[r2SCAN+rVV10+SOC] CaAgCuSi2 (I-4m2), (100) surface, 6.2 Å film: surface energy = 1.39 J/m²
[PET-MAD-S 1.6 (machine-learned potential)] Cu2SiS2Se (Imm2), (010) surface, 16.5 Å film: surface energy = 0.34 J/m²
[WC] AlIn4P2Sb3(010) surface (Imm2), t_film = 8.8 Å (remark: doubtful: it includes the strain energy of another functional's geometry): surface energy = 0.53 J/m²
[r²SCAN] Pd3Au4Cu intermetallic (C2/m), (010)-oriented surface, t_film = 4.0 Å: surface energy = 1.42 J/m²
[PBEsol] Zr3Au2In intermetallic (P4/mmm), (110)-oriented surface, t_film = 8.7 Å: surface energy = 1.53 J/m²
[SevenNet-0 (machine-learned potential)] Cr2TaNbC4 (chromium tantalum niobium carbide) (R-3m), (11-20)-oriented surface, t_film = 6.1 Å: surface energy = 2.19 J/m²
[WC] Zn2CdS2Te(11-20) surface (P3m1), t_film = 6.1 Å (remark: doubtful: it includes the strain energy of another functional's geometry): surface energy = 0.44 J/m²
[WC] MgZrAl intermetallic (P-62m), (10-10)-oriented surface, t_film = 20.4 Å (remark: doubtful: it includes the strain energy of another functional's geometry): surface energy = 1.66 J/m²
[PET-OMat-S (machine-learned potential)] delafossite AlCuO2(11-20) surface (R-3m), t_film = 7.1 Å: surface energy = 1.33 J/m²
[PET-MAD-S 1.6 (machine-learned potential)] LaYGe3 (lanthanum yttrium germanide) (Cmcm), (001)-oriented surface, t_film = 8.0 Å: surface energy = 0.94 J/m²
[HSE06] UV2O6 (uranium vanadium oxide) (P-31m), (11-20)-oriented surface, t_film = 9.9 Å (remark: doubtful: it includes the strain energy of another functional's geometry): surface energy = 0.60 J/m²
[r2SCAN+SOC] La2IrAg intermetallic (R-3m), (11-20)-oriented surface, t_film = 4.2 Å: surface energy = 0.89 J/m²
[PBEsol] Hf3Co2NiSi3 (hafnium cobalt nickel silicide) (P3m1), (11-20)-oriented surface, t_film = 5.9 Å: surface energy = 2.00 J/m²
[PET-MAD-S 1.6 (machine-learned potential)] FrScSe2 (francium scandium selenide) (P63/mmc), (11-20)-oriented surface, t_film = 4.0 Å: surface energy = 0.23 J/m²
[r²SCAN] Rh2Si (Pnma), (100) surface, 5.4 Å film: surface energy = 2.34 J/m²
[r2SCAN+rVV10] TiZrGeSi3(100) surface (C2), t_film = 8.7 Å (remark: doubtful: it includes the strain energy of another functional's geometry): surface energy = 1.74 J/m²